DFT results

atomic H on the β-Si3N4(10-10) surface carrying 4.5 NH2 and 4.5 NH per nm², coverage 0.76 per nm² by r2SCAN+rVV10 (remark: not checked against measurements; a self-trapped state could be lower) -> binding energy to the surface (negative if bound) -0.57 eV, E_ad referenced to 0.5 H2 1.76 eV
O2 adsorbed on Si-terminated NiSi2(111) by RPBE//rev-vdW-DF2 (remark: the same calculation in rev-vdW-DF2 missed its lab check; some starts fell apart, so it may be short-lived) -> ΔE_ads (negative for stable adsorption) -1.36 eV, E_f (vs. H2O(g), H2(g)) 3.36 eV
SiMe3Cl adsorbed on bare monoclinic HfO2(-111), coverage 0.76 per nm², intact by RPA@PBEsol//r2SCAN+rVV10 (remark: not checked against measurements; at best metastable, as a reacted form is lower in r2SCAN+rVV10) -> binding energy to the surface (negative if bound) -0.65 eV
atomic S on hydroxylated monoclinic ZrO2(-111) bearing 4.5 bridging OH per square nanometre, coverage 0.75 per nm² by RPBE-D3//r2SCAN+rVV10 (remark: not checked against measurements) -> binding energy to the surface (negative if bound) -2.00 eV
RuO3 adsorbed on Ru(0001) with an Si precoverage of 15.7 nm⁻², 1.02 nm² cell by rev-vdW-DF2 (remark: this method missed its lab check on clean surfaces; the surface itself rearranges; an adsorbed state may be short-lived; the layer is metastable) -> ΔE_ads (negative for stable adsorption) -5.96 eV, ΔΔE_ads vs. clean surface (positive = weaker binding) -1.03 eV
SiH4 adsorbed on Mo(111) by optB88-vdW//rev-vdW-DF2 (remark: the same calculation in rev-vdW-DF2 missed its lab check; some starts fell apart, so it may be short-lived) -> ΔE_ads (negative for stable adsorption) -1.29 eV
InMe3 adsorbed on fluorinated bixbyite In2O3(111), with 10.1 F per nm², coverage 0.56 per nm², intact by RPBE-D3//r2SCAN+rVV10 (remark: not checked against measurements; partly dissociated, with a bond stretched by over 18%; the gap nearly closes, so it's sensitive to the cell and method; one of several forms of this termination; at best metastable, as a reacted form is lower in r2SCAN+rVV10) -> binding energy to the surface (negative if bound) -1.20 eV
EtOH adsorbed on hydroxylated α-Al2O3(0001), with 15.3 bridging OH per nm², coverage 0.73 per nm², intact by rev-vdW-DF2//r2SCAN+rVV10 (remark: not checked against measurements) -> binding energy to the surface (negative if bound) -0.73 eV
hexafluoroacetylacetone (enol) adsorbed on chlorinated rutile TiO2(110), with 2.6 terminal Cl and 2.6 bridging Cl per nm², coverage 0.87 per nm², intact by ωB97M-V//r2SCAN+rVV10 (remark: not checked against measurements; depends on the slab's thickness) -> binding energy to the surface (negative if bound) -1.30 eV
SiH2I2 adsorbed on Cl-terminated Si(100)-(2×1) with one Cl per dimer atom, coverage 0.85 per nm², intact by rev-vdW-DF2//r2SCAN+rVV10 (remark: not checked against measurements; at best metastable, as a reacted form is lower in r2SCAN+rVV10) -> binding energy to the surface (negative if bound) -0.31 eV
Hf(OEt)4 adsorbed on α-cristobalite SiO2(101) with 4.9 single silanols per nm², coverage 0.61 per nm², intact by ωB97M-V//r2SCAN+rVV10 (remark: the same calculation in r2SCAN+rVV10 missed its lab check; counts from the monomer, though the vapour can be largely dimers; at best metastable, as a reacted form is lower in r2SCAN+rVV10) -> binding energy to the surface (negative if bound) -1.53 eV
SiH3Cl adsorbed on Si-terminated C54-TiSi2(111) precovered with 10.3 Cl per nm², 1.36 nm² cell by r2SCAN+rVV10//rev-vdW-DF2 (remark: the same calculation in rev-vdW-DF2 missed its lab check on clean surfaces; the surface itself rearranges; the layer rearranges into a lower form than its reference; the layer has a lower arrangement that the search missed; may include a further rebuilding of the surface) -> ΔE_ads (negative for stable adsorption) -0.36 eV